Computed values

According to PBEsol on r2SCAN geometries, Sn on B's site in TiB2 [P6/mmm] (rich limits set by the pure elements or spontaneous vacancies, ignoring other compounds) (remark: not checked against measurements; may not be converged with the cell's size) has a heat of solution of bulk tin at the Ti-rich limit of 7.06 eV and a heat of solution of bulk tin at the B-rich limit of 8.76 eV.
At the LAK on r2SCAN geometries level, an In atom (bonded to 5 O; to 6 O without the defect; 2.17 Å from the defect) at an O vacancy holding one H (charge +1; as H on metal; the missing O was bonded to 3 In; nearest metals In at 2.1 Å, In at 2.2 Å, In at 2.3 Å, In at 3.1 Å and In at 3.2 Å) in amorphous In2O3 (remark: such values missed their lab check, which had only other elements; a learned potential made the glass) shows a ¹¹⁵In quadrupole coupling C_Q (eQV_zz/h) of -237 MHz.
According to rev-vdW-DF2, atomic N adsorbed on Ru(0001) precovered with 1.3 dmbd per nm² (1.59 nm² cell, dmbd: 2,3-dimethylbutadiene) (remark: this method missed its lab check on clean surfaces; the clean surface's cell may differ in width) has a coverage-induced change in adsorption energy from the clean surface (positive if weaker) of -0.05 eV.
At the HSE06 + one-dimensional multiphonon theory level, the point defect Si(i) in diamond cubic Si [Fd-3m, no. 227] (net spin moment: 1 μB for charge +1, 0 μB for charge 0, metastable defect configuration for charge +1) (remark: one charge is never the lowest (negative U); one vibration describes it poorly; from an extrapolated curve; such values missed their lab check badly, and real capture can be far faster) shows a direct nonradiative multiphonon hole capture cross section at T = 300 K, initial charge state 0 of 4.9e-14 cm², a direct nonradiative multiphonon hole capture cross section at T = 150 K, initial charge state 0 of 8.6e-14 cm², a direct nonradiative multiphonon hole capture cross section at T = 450 K, initial charge state 0 of 3.3e-14 cm², a hole capture coefficient C_p at 300 K by direct multiphonon capture, initial charge state 0 of 7.6e-07 cm³/s and a thermal activation energy of σ_p near 300 K, hole capture by the defect in charge state 0 of -0.02 eV.
At the DD-PBE0 on HSE06 geometries level, the point defect Fe(Mg) in B1 MgO (charge +2, spin 2, about D4h symmetry, nucleus: Mg with 6 O at 2.06 to 2.16 Å, 4.25 Å from the atom with the most spin, mean of 2 alike) shows a ²⁵Mg quadrupolar coupling constant C_Q of 2.06 MHz and a site spin magnetisation (Voronoi-cell integration) of 0.005 electrons.
According to hybrid DFT (HSE06), a •N≡Si2Ga dangling bond with an added H, near the interface of Si3N4 on polar-face Al0.25Ga0.75N (amorphous Si3N4 on Al0.25Ga0.75N(0001) (metal polarity), interface 1, 1.4 Å into the Si3N4) (remark: one site in one model; a lower structure may be missing; not checked against measurements) has a H removal energy referenced to the free atom at E_F = (E_c + E_v)/2 of Al0.25Ga0.75N (positive if bound) of 3.74 eV and an E_b vs. free H atom (E_F = E_c of Al0.25Ga0.75N, > 0 if bound) of 1.88 eV.
According to DFT (r2SCAN), one additional O atom incorporated in an amorphous Ti42Si8N50 matrix (in one cell, at the most stable site, with nearby atoms Si 1.67, Ti 2.08, Ti 2.23 Å away) (remark: a most stable site has a host atom moved to another place, and a lower one may have been missed; a learned potential made the glass) has a lowest of the three local vibrational mode (LVM) frequencies of O in the frozen host of 261 cm-1, an O vibrational frequency (host atoms fixed, middle of three modes) of 394 cm-1 and a frequency of the highest of three localized O vibrations with the host held fixed of 676 cm-1.
At the RPBE on r2SCAN geometries level, Cr dissolved in Pd2Si [P-62m, no. 189] (chemical potentials bounded by the elemental phases or spontaneous vacancy formation, competing compounds not considered) (remark: the same calculation in r2SCAN missed its lab check) shows an equilibrium activation energy for diffusion by the Pd vacancy mechanism, relative to its most stable site (Pd-rich limit) of 3.33 eV and an equilibrium E_a for Pd-vacancy-assisted diffusion from the ground-state site, Si-rich of 1.37 eV.
At the DFT (r2SCAN) level, cleavage through a sheet of interstitial F in the (100) plane of Cu [Fm-3m] (3.92 F per nm² or 1 per 4 primitive cells of the plane, neutral cell, cut between atomic planes 1.79 Å apart, with F on the relaxed surface after cleaving) shows a work function φ (of the face with F) of 5.2 eV.
According to ωB97X-D3(BJ), the gas-phase TS for protolytic formation of Ta(NH2)2I3 from Ta(NH2)I4 and NH3 with release of HI (singlet PES, step 2/2) has a Ta–I distance (bond broken in the reaction) of 4.39 Å, a MBO of the Ta–I bond that breaks in the reaction of 0.06, a H–N distance (bond broken in the reaction) of 1.48 Å, a MBO of the H–N bond that breaks in the reaction of 0.26, a Ta-N bond distance (bond that forms during the reaction) of 2.07 Å and a Mayer bond order (MBO) of the Ta–N bond created during the reaction of 0.91.
According to optB88-vdW on rev-vdW-DF2 geometries, an ordered monolayer of the thiol C6HF5S (R-SH → RS* + ½ H2, R = pentafluorophenyl) on clean silver (111) surface (remark: this kind of calculation missed its lab check; without the metal adatoms that real thiolates bind) has a packing density with the lowest energy per molecule among 2.78, 3.47 and 3.97 of 3.47 molecules/nm².
According to HISS + transition-state theory with r2SCAN prefactors, oxygen vacancy in amorphous In–Ga–Zn–O (In:Ga:Zn = 3:2:1) (sample average) (remark: a learned potential made the glass; not checked against measurements) has a log D (base 10, D in cm²/s) for the +2 charge state at 100 °C of -22.4, a log D (base 10, D in cm²/s) for the +2 charge state at 200 °C of -17.8 and a log D (base 10, D in cm²/s) for the +2 charge state at 300 °C of -14.9.
According to r2SCAN+rVV10, a 3-atom silver cluster on oxygen-covered Mo(110) (1/2 monolayer, three-fold hollows, 2×1) (adsorbed without reacting with the surface) (remark: this method missed its lab check) has an E(heaped or upright) − E(flat-lying) of 0.69 eV.
At the HSE06 on r2SCAN geometries level, an O atom (of a hydroxyl; neighbours Ga at 1.92 Å (which has 4 O), Zn at 1.98 Å (4 O); H at 0.980 Å; 0.98 Å from the defect) at interstitial H (charge -1; as a hydroxyl; nearest metals Zn at 2.4 Å, Ga at 2.4 Å, Ga at 2.6 Å, Ga at 2.8 Å and Zn at 3.1 Å) in amorphous oxide with a metal composition of In:Ga:Zn = 1:3:6 (remark: such values missed their lab check; a learned potential made the glass; metals trap two of the electrons, and in HSE06 such forms are almost never as stable as charge +1) shows a NQCC C_Q for ¹⁷O of -5.36 MHz and an asymmetry parameter of the nuclear quadrupole interaction of 0.88.
At the rev-vdW-DF2 level, Al(CH3)2Cl2(ads) → Al(CH3)Cl2(ads) + CH3(ads) on mixed-terminated (Al/Ru) RuAl(110) (remark: this method missed its lab check; a bond is so stretched that an adsorbate may be little more than its pieces; further bonds break past the saddle) shows an energy barrier for the surface reaction from the adsorbed initial state of 0.06 eV.
At the r2SCAN+rVV10//rev-vdW-DF2 level, the reaction Ir(Cp)* → Ir* + (Cp)* on Ir(100) (remark: the same calculation in rev-vdW-DF2 missed its lab check; DFT didn't follow the whole path) shows an energy barrier for the surface reaction from the adsorbed initial state of 1.49 eV.
According to TASK on r2SCAN geometries, Si-doped InN (P63mc, 1.39% of In sites substituted, 4.5×10²⁰ cm⁻³) (periodically doped with neutral impurities, r2SCAN cell parameters from before doping, excluding SOC) (remark: the same calculation in HSE06 missed its lab check) has a rigid-band blue shift of the absorption edge of the undoped host at the same electron density of 1.279 eV, an optical effective mass m*_opt from rigidly filling the undoped host's conduction band with as many electrons of 0.308 m0 and a rigid-band unscreened plasma energy of the pristine host at equal electron density of 1.41 eV.
At the RPBE on r2SCAN geometries level, one impact of a neutral 25 eV Ar atom on α-quartz SiO2(0001) with 9.7 geminal silanols per nm², after adding 2.8 HCl per nm² (incident along the normal, aimed at a point 0.1 Å from the highest Si atom, on a line that passes 1.83 Å from H 1.2 Å above the top and 1.46 Å from H 0.7 Å above the top, slab at 0 K, at the moment of the greatest force on the projectile) (remark: not checked against measurements; one trajectory, not a mean) shows a system potential energy measured from that of the unperturbed target and the free projectile of 9.79 eV.
At the binary-encounter-Bethe (BEB) theory on G0W0 levels//ωB97X-D3(BJ) level, gaseous InCl2(SMe) (name: dichloro(methanethiolato)indium) (remark: not checked against measurements) shows an energy of the electron-impact ionisation cross-section maximum of 70 eV.
According to LDA on r2SCAN+rVV10 geometries, the 7-cation-layer free-standing (0001) slab of hexagonal wurtzite GaN (P63mc) (2 × 2, OH⁻ and H⁺ adsorbed on the positive and negative faces respectively, 3 of each per cell, 1 In for Ga per 35 Å² cell in the outermost cation layer on the positive side) (remark: not checked against measurements) has a solution energy (taking up wurtzite InN and giving off wurtzite GaN) of -0.875 eV per In.
According to DFT (r2SCAN), He(i) diffusion in Ti2N [P42/mnm, no. 136] (at the highest-energy saddle point for 3D diffusion, He coordinated by 4 Ti and 3 N) has a shortest He-Ti interatomic distance of 1.78 Å, a shortest He-N interatomic distance of 2.09 Å, a He offset from the nearest ideal Ti position of 1.66 Å and a jump length of He of 2.23 Å.
According to optB86b-vdW on r2SCAN geometries, Pt on Ti's site in TiTaN2 [I41/amd] (an ordered alloy) (remark: not checked against measurements) has a Pt impurity formation energy, referenced to bulk Pt and bulk Ti of 6.23 eV.
According to r2SCAN+rVV10, the reaction ZnEt2 → ZnEt* + Et* (dissociative adsorption) on bare GaN(10-10) (0.99 nm² cell) (remark: crowded by its periodic images) has a zero-point vibrational energy (ZPVE) correction to the adsorption energy prior to reaction of -0.01 eV.
According to DFT (r2SCAN), Mg(Si)-Si(N) in β-Si3N4 (charge-state-specific ground-state geometry) (remark: not checked against measurements) has a lowest principal value of the elastic dipole tensor for q = +3, E_F = E_VBM (positive = expansive) of -12.0 eV, a middle principal elastic dipole moment at charge +3, Fermi level at VBM (sign convention: positive expands the crystal) of 1.2 eV and a maximum principal elastic dipole, charge +3, E_F − E_VBM = 0 (positive for expansion) of 16.1 eV.
At the DFT (r2SCAN) level, an In atom (with a share of the trapped electrons; neighbours O at 2.11, 2.21, 2.27 and 2.52 Å; nearest metal In at 2.86 Å; 1.65 Å from the defect) at an O vacancy (charge 0; the missing O was bonded to 3 In and 1 Zn; nearest metals In at 1.6 Å, Zn at 1.8 Å, In at 2.0 Å, In at 2.9 Å and In at 3.7 Å) in amorphous In-Zn oxide (In:Zn = 2:1) (remark: not checked against measurements; a learned potential made the glass; includes a lasting rearrangement of the glass; with the core hole its sign may differ) shows an initial-state contribution to the In 1s binding energy shift from the average over In atoms in the defect-free film of 0.72 eV and an In 1s BE shift (initial state only, same atom, defective minus pristine) of 0.52 eV.
At the PBE0-D3(BJ) on r2SCAN+rVV10 geometries level, the reaction Si-O + H2S → Si-SH + H-O of one molecule with one Si-O bond in Si32P4O74 supercell representing PSG with Si/P = 8 (lowest located in a site search for this bond type) (remark: barely checked against measurements; the glass is a bond-switching model; probably about 0.2 eV too low, to judge by coupled cluster on molecules) shows a reaction barrier measured from the free molecule and the empty glass of 1.03 eV.
According to rev-vdW-DF2, HfI2(ads) → HfI(ads) + I(ads) on HfN(100) with mixed Hf/N termination (remark: this method missed its lab check; the saddle has no imaginary mode on a rigid slab) has an energy barrier for the surface reaction from the adsorbed initial state of 0.84 eV.
At the rev-vdW-DF2 with HSE06 band edges level, interstitial K in GaAl7N8 [Cm] (an ordered alloy, with the pure elements as reservoirs) (remark: a lower state may be missing; not checked against measurements) shows a formation energy with the Fermi level at midgap of 8.03 eV and a most stable charge state with the Fermi level at midgap of 1 e.
At the CCSD(T)//ωB97X-D3(BJ) level, the gas-phase protolysis Ti(OH)3Br + H2O → Ti(OH)4 + HBr (remark: the same calculation in ωB97M-V missed its lab check on activation energies; the saddle lies below the separated products; its basis overbinds saddles with such heavy atoms, so the barrier is probably too low) shows an activation enthalpy at 298 K relative to the separated reactants on the singlet surface of 19.2 kJ mol⁻¹.
According to r2SCAN+rVV10//rev-vdW-DF2, NbI5* dissociation to NbI4* + I* over Si-precovered, Si-terminated NbSi2(10-12) (13.7 adatoms/nm²) (1.53 nm² of surface per periodic cell) (remark: the same calculation in rev-vdW-DF2 missed its lab check on clean surfaces' barriers; the surface itself rearranges; the layer has a lower arrangement that the search missed; the barrier may be too high, as the path starts above the reactants' lowest state; no saddle was found on the path) has a maximum energy along the proposed reaction path, relative to the adsorbed reactant of 0.59 eV.
According to hybrid DFT (HSE06), Al on Y's site in cubic Y2O3 [Ia-3] (charge +1, spin 1/2, on the Y site with 6 O at a mean 2.28 Å, about C1 symmetry, nucleus: O with 3 Y at 2.23 to 2.34 Å, with the most spin) has a l = 1 component of the spin population in the atom's PAW sphere of 0.649 electrons.
At the optB86b-vdW on r2SCAN geometries level, Rh(i) diffusion in W [Pm-3n, no. 223] (remark: the same calculation in r2SCAN missed its lab check) shows a maximum saddle-point energy along the path, referenced to the guest atom on a substitutional site of 6.95 eV.